Simulation summary

compound & symmetry & functional & remark & energy of mixing from ZrRuGe and ZrPtGe in the Pnma structure [meV/atom] \\
\hline
Zr2RuPtGe2 & Pmc21 & MS-PBEl & doubtful: it includes the strain energy of another functional's geometry & 1.939 \\